DFT results

Crystal; Symmetry; Case; Functional; Remark; Result
a-Al₂O₃ between two TaN(001) contacts (4.8 extra O/nm²); -; "O atom (bonded to 3 Al at 1.77 to 2.11 Å; 2.1 Å from the defect's centre; 3.4 Å into the amorphous Al2O3 from the electrode's outer plane) at an O vacancy (2.0 Å into the amorphous Al2O3 from the electrode's outer plane) in a stack"; LAK ΔSCF on r2SCAN geometries; "atoms' shifts narrowly missed their lab check; one small model of the interface; the stack has a lower, rebuilt form; includes a wider rearrangement of the stack"; O 1s binding energy shift with respect to the same atom without the defect 0.51 eV
hydroxylated α-Al2O3(0001), with 15.3 bridging OH per nm²; -; "C atom (bonded to 2 H, O and C; C-O 1.40 Å, C-C 1.52 Å) of intact adsorbed Ti(OEt)4, coverage 0.73 per nm²"; r2SCAN+rVV10; -; "d(C–H) 1.10 Å; vertical position with respect to the top non-H surface atom prior to adsorption 5.5 Å"
Mg on Ga's site with added H near the interface of pseudomorphic Al0.25Ga0.75N on GaN(0001); -; 3.7 Å from the Al₀.₂₅Ga₀.₇₅N/Ga-face GaN(0001) interface (interface 1), on the GaN side; HSE06; one site in one model; total spin magnetisation in charge state 0 0.00 μ_B
INT1 for H₃PO₄-aided hydrolysis of the Si–N bond in SiF₃–NHSi(CH₃)₃ (SiCN cluster model) in water; -; "3 further explicit waters, etchant at 1 mol/L, associative path; at this point: adduct"; ωB97M-V/SMD//B3LYP-D4; -; "Si(central)–N(leaving) Wiberg index 0.79; intrinsic atomic orbital (IAO) charge on the Si center 1.96 e; IAO atomic charge on the departing N atom -1.17 e; Si–O Wiberg index for the newly created bond 0.44"
CdS (cadmium sulfide); F4̄3m, cubic; sheared along [11̄0] on (111), cell otherwise free to relax; r2SCAN; -; "relative volume change at 1.4% shear strain 0.0 %; relative volume change at 3.5% shear strain -0.1 %; relative volume change at 7% shear strain -0.2 %; relative volume change at 10.5% shear strain -0.5 %; relative volume change at 14% shear strain -1.0 %; relative volume change at 17.5% shear strain -1.5 %"
an adlayer of CH2CHCHCH2 on Rh(100); -; 1.16 nm² cell; r2SCAN+rVV10//rev-vdW-DF2; "at best metastable in rev-vdW-DF2; a forced packing, past saturation"; average binding energy per adsorbate at 4.3 per nm², with negative meaning bound -1.92 eV
ZnS, layered hexagonal, buckling suppressed by constraint, Cd dopant on 4.17% of cation sites; -; stress-free, Zn₄₆Cd₂S₄₈ SQS supercell, one configuration; r2SCAN+rVV10; -; "average Bader charge per Zn atom 1.00 e; average Bader charge per Cd atom 0.97 e; average Bader charge per S atom -1.00 e"
low quartz (silica); -; S substituting for O paired with Sn substituting for Si (SO–SnSi), charge -1, spin 1/2, about C1 symmetry, nucleus: O with 2 Si at 1.61 Å, 3.33 Å from the atom with the most spin; HSE06; -; "¹⁷O HFC principal value A_ii (lowest in magnitude) -16.9 MHz; principal component of A(¹⁷O) with the second-largest magnitude -16.9 MHz; ¹⁷O A-tensor eigenvalue of largest magnitude -22.0 MHz; core-polarisation term of the isotropic ¹⁷O HFCC 0.92 MHz"
monoclinic HfO₂, space group P21/c, doped with holmium (6.25% of cation sites) and containing 1.56% compensating oxygen vacancies; -; stress-free, Hf₃₀Ho₂O₆₃ SQS supercell, one configuration; HSE06; -; "orientationally averaged static dielectric constant, clamped cell 16.8; minimum principal value of the static relative permittivity tensor at fixed strain 14.5; intermediate principal static dielectric constant (strain-clamped) 17.1; largest principal static dielectric constant at fixed strain 18.7"
hexagonal boron nitride; -; interstitial H (Hᵢ), net magnetization 1 μB (q = 0), 0 μB (q = -1); HSE06; "one charge is never the lowest (negative U); from an extrapolated curve; such barriers missed their lab check, and real ones can be far lower"; classical electron trapping barrier from configuration-coordinate potential energy curves, defect charge 0 before capture 0.76 eV
β-Si3N4(0001) with 6.0 NH2 and 6.0 NH per nm²; -; band of the Si-N stretch of NH2 bonded to Si (3 modes per cell) at the reacting site before the step N-H* + Si(nPr)Cl3 → N-Si(nPr)Cl2* + HCl, 1.5 nm² cell; r2SCAN+rVV10; -; "mean bond distance of the stretching bonds 1.728 Å; Cartesian IFC between the bonded atoms in the bond direction 20.2 eV/Å²"
O_i defect in amorphous In-Ga oxide, cation ratio In:Ga = 1:1; -; at a site where it relaxes in charge state 0 to a peroxide ion, with O–In bonds of 2.26, 2.31 and 2.41 Å on one O and 2.16 and 2.30 Å on the other; HSE06 (relaxed in HSE06); "a learned potential made the glass; not checked against measurements, and a related check on crystals missed; one site in one model; a lower form of another sort isn't counted"; effective U of the defect -0.93 eV
TaP (tantalum phosphide); I4₁md, tetragonal; freestanding 0.57 nm (001) film, asymmetric slab of 4 atomic layers, ordered Cl adlayer (9 atoms/nm²) on the Ta-terminated top surface; PBEsol on rescaled r2SCAN geometries; -; DOS(E_F) normalised by the number of atoms in the conductor 0.606 states/(eV atom)
HCOOH adsorbed on bare hexagonal La₂O₃(0001); -; intact molecule, surface coverage 0.83 nm^-2; rev-vdW-DF2//r2SCAN+rVV10; "at best metastable, as a reacted form is lower in r2SCAN+rVV10; a bond of the surface opens"; adsorption energy E_ads (negative = exothermic) -0.81 eV
the aqueous equilibrium [Sc(C2H5O7P2)(H2O)4] ⇌ [Sc(C2H5O7P2)(OH)(H2O)3]⁻ + H⁺; -; ligand, in any protonation state: 1-hydroxyethane-1,1-diphosphonate; PBE0-D3(BJ)/SMD//B3LYP-D4 with 12 explicit outer waters; "the same calculation in ωB97M-V/SMD missed its lab check; the method's mean absolute error on like measurements is 2.2 log units"; pKa (25 °C) 1.3
an extra Fe atom in amorphous Si3N4; -; mean over cells' lowest sites; HSE06 on r2SCAN geometries; "not checked against measurements; a learned potential made the glass; the guest binds to a flaw of the glass in some cells; this method may prefer other sites; charge or spin leaves the guest in some cells; an electronic state is unsure"; (0/-) thermodynamic transition level above the valence band edge 2.94 eV
Ni-Al compound Ni₂Al₃; P3̄m1, trigonal; Ca diffusing by the vacancy mechanism, on the Al sublattice, in a pair with one Al vacancy; r2SCAN; this method missed its lab check; extrinsic diffusion activation energy (fixed vacancy concentration) 0.57 eV
bare, unpassivated (101) surface of the anatase polymorph of TiO₂; -; Si atom (bonded to 2 N and 2 C) of intact adsorbed SiMe2(NMe2)2, at a coverage of 0.86/nm²; HSE06 ΔSCF on r2SCAN+rVV10 geometries; its lab check passed, but had no case like this; E_B(Si 2p3/2) (adsorbate-free surface E_vac = 0, calibrated to one experimental line) 107.06 eV
ZrSiO4; I41/amd; La on Zr's site next to Y on Zr's site, charge 0, spin 1, about C1 symmetry, nucleus: Zr with 8 O at 2.05 to 2.30 Å, 2.12 Å from the atom with the most spin; HSE06; "the defect's images may have set the spin's place; the isotropic part is numerically unsure by about 3 MHz; the isotropic part lacks core polarization"; "⁹¹Zr hyperfine interaction tensor eigenvalue closest to zero 5.03 MHz; ⁹¹Zr principal hyperfine coupling constant of intermediate magnitude 5.28 MHz; largest-magnitude principal value of the ⁹¹Zr hyperfine tensor 5.88 MHz"
TiN(111)/orthorhombic Hf₀.₅Zr₀.₅O₂/TiN(111) stack with 5.6 additional O atoms per nm²; -; "interstitial F (1.6 Å into the electrode from the electrode's outer plane that the polarization points towards; nearest its centre are F at 0.0 Å, Ti at 2.1 Å and Ti at 2.1 Å) in a stack"; PBEsol on r2SCAN geometries; "atoms' shifts narrowly missed their lab check; one small model of the interface; the oxide has a head-to-head domain wall; includes a wider rearrangement of the stack; atoms move off their sites; the defect has rebonded away from its first site"; "change in initial-state Ti 2p binding energy caused by the defect at one atom 2.8 Å from its centre -0.07 eV; average initial-state N 1s BE shift due to the defect for the 2 atoms in the lower-valued of 2 groups 3.0 Å from its center 0.06 eV; defect-induced initial-state N 1s binding-energy shift for one atom 3.0 Å from the defect center (higher-valued of 2 site types at that distance) 0.12 eV; defect-induced N 1s BE shift without final-state effects (one atom 3.1 Å from the defect center, lower signed value of the 2 site types there) 0.07 eV; defect-induced initial-state N 1s binding-energy shift for one atom 3.1 Å from the defect center (higher-valued of 2 site types at that distance) 0.20 eV; change in initial-state Ti 2p binding energy caused by the defect at one atom 3.2 Å from its centre 0.11 eV"
wurtzite AlN; P63mc; Pt on Al's site, charge +1, spin 1, about C3v symmetry, nucleus: N with 4 Al at 1.87 to 1.90 Å, 4.79 Å from the atom with the most spin, mean of 6 alike; DD-PBE0 on HSE06 geometries; -; "isotropic hyperfine parameter A_iso of ¹⁴N 1.18 MHz; axial part b of the ¹⁴N hyperfine interaction (A∥ = a_iso + 2b) 0.50 MHz; e²Qq/h (¹⁴N) -0.13 MHz; Voronoi spin population of the atom 0.016 electrons"
NO on Ti₅Si₃(0001) with mixed Si/Ti termination; -; simulation cell of 1.44 nm² in the surface plane; rev-vdW-DF2; "the surface itself rearranges; at best metastable in rev-vdW-DF2; the program warned about an electronic state; may be far too high, as forms that rebuild the surface were set aside"; "WF at 9.0 per nm² 5.75 eV; mean atoms-in-molecules (Bader) net charge per adsorbate at 9.0 per square nanometre -1.33 e"
diamond cubic silicon; Fd3̄m, cubic; Zn on a lattice site paired with interstitial Ni (Zn_Si–Niᵢ), charge -1, spin 1/2, about Cs symmetry, nucleus: Ni with 5 Si at 2.30 to 2.34 Å and 1 Zn at 2.38 Å, part of the defect and with the most spin; HSE06; -; "Voronoi spin population of the atom 0.390 electrons; s-projected spin magnetization within the atom's PAW sphere -0.001 electrons; l = 1 component of the spin population in the atom's PAW sphere -0.001 electrons; N_d↑ − N_d↓ in the atom's PAW sphere 0.415 electrons"
amorphous Ga-Zn oxide (Ga:Zn = 1:1); -; "O atom (neighbours Ga at 1.91 Å (which has 4 O), Ga at 1.94 Å (4 O), Zn at 2.03 Å (4 O), Zn at 2.19 Å (3 O); 3.31 Å from the defect) at an O vacancy holding one H (charge 0; as H on metal; the missing O was bonded to 1 Ga and 3 Zn; nearest metals Zn at 1.7 Å, Zn at 2.0 Å, Ga at 2.2 Å, Zn at 2.7 Å and Zn at 3.0 Å)"; HSE06 on r2SCAN geometries; "a learned potential made the glass; it may ionize in a larger cell; this form is never the stable one in HSE06"; "s-projected atomic spin population (PAW sphere) 0.007 electrons; p contribution to the atom's net spin in its projector augmented-wave (PAW) sphere 0.034 electrons"
V₂AlC (vanadium aluminum carbide); P6₃/mmc, hexagonal; Y diffusing by the vacancy mechanism, on the Al sublattice, in a pair with one Al vacancy; r2SCAN; -; "transition-state yttrium magnetic moment 0 μ_B; transition-state relaxation volume 12.5 Å3; minimum Y-V distance at the transition state 2.66 Å; minimum Y-Al distance at the transition state 2.89 Å"
an N vacancy near the interface of Si3N4 on the polar faces of Al0.25Ga0.75N; -; 0.8 Å into the Al0.25Ga0.75N from interface 2, the N face, (000-1), of Al0.25Ga0.75N against Si3N4, total charge +2, reaction: H in the N vacancy → the vacancy + H on a nearby anion; r2SCAN + harmonic transition-state theory; "one path at one site in one model; only H's modes are counted; no tunnelling; not checked against measurements"; "hydrogen/deuterium rate ratio of the forward reaction at 125 °C 1.7; hydrogen/deuterium rate ratio of the forward reaction at 400 °C 1.5; k_H/k_D for the reverse reaction at 125 °C 4.7; k_H/k_D for the reverse reaction at 400 °C 2.6"
the gas-phase ligand exchange Rh(C2H4)2(acac) + Si2H6 → RhH(C2H4)2 + CH3C(O)CHC(CH3)OSiH2SiH3; -; acac: acetylacetonate; ωB97X-D3(BJ); -; "S(products) − S(reactants) at 298 K and 1 bar 44.7 J/(mol K); zero-point energy difference (products minus reactants) -3.2 kJ mol⁻¹"
amorphous In-Zn oxide (In:Zn = 1:3); -; "H atom (neighbours Zn at 1.62 Å (which has 3 O), Zn at 1.66 Å (3 O), Zn at 2.02 Å (4 O); nearest O at 2.37 and 2.42 Å) at interstitial H (charge -1; as H on metal; nearest metals Zn at 1.6 Å, Zn at 1.7 Å, Zn at 2.0 Å, Zn at 2.6 Å and Zn at 3.4 Å)"; LAK on r2SCAN geometries; "such values missed their lab check, which had only other elements; a learned potential made the glass; usually not the lowest form at this charge; the sign means little, as η is near 1"; "NQCC C_Q for ²H 0.059 MHz; EFG asymmetry parameter η 0.95"
amorphous InZnO_x (In/Zn = 2/1); -; "Zn atom (bonded to 5 O; 3.39 Å from the defect) at an O vacancy holding one H (charge +1; as H on metal; the missing O was bonded to 3 In; nearest metals In at 2.0 Å, In at 2.3 Å, In at 2.4 Å, In at 3.1 Å and In at 3.2 Å)"; r2SCAN; "not checked against measurements; a learned potential made the glass; the structure isn't a minimum in HSE06; without the cell's charged background, about 0.2 eV higher per unit of positive charge; with the core hole its sign may differ"; "initial-state contribution to the Zn 1s binding energy shift from the average over Zn atoms in the defect-free film 0.28 eV; initial-state chemical shift of the Zn 1s XPS binding energy from the same atom's defect-free value 0.19 eV"
reaction of H₃O⁺(aq) with the In₂O₃ model cluster In(OH)₂(H₂O)-OIn(OH)₂(H₂O) that hydrolyzes the In–O bond; -; hydrolysis in 1 M etchant with 3 extra explicit solvent waters; LC-ωPBE-D3(BJ)/SMD//B3LYP-D4; "this method missed its lab check; the change with temperature is unreliable; the metal has fewer neighbors than in many solids, so may react far more easily than its film; the metal may hold too few waters; ωB97M-V's barriers on metals are below measured ones; forms with a further bridge, which can be much lower, were left out"; "log10 of the Eyring rate constant per bond (s⁻¹) at 80 °C and 1 M etchant 6.3; log10 of the Eyring rate constant per bond (s⁻¹) at 160 °C and 1 M etchant 7.7"
Cr impurity at the (213̄1) twin boundary of hcp Ru; -; one segregated atom for every 0.93 nm² of boundary; r2SCAN; this method missed its lab check; solute segregation energy to the lowest-energy site from a substitutional site in bulk Ru (negative if bound) -0.30 eV
bare Mo(110); -; Hf atom (bonded to 3 N and C, and to 3 Mo of the surface) of intact adsorbed HfCp(NMe2)3, coverage 0.89 per nm²; r2SCAN ΔSCF on r2SCAN+rVV10 geometries; "its lab check passed, but had no case like this; partly dissociated, with a bond stretched by over 18%; its calibration, in a metal, may not carry over; less sure for a transition metal in a compound"; binding energy of the Hf 4f7/2 photoemission line (zero at the Fermi level, calibrated using one measured line) 15.09 eV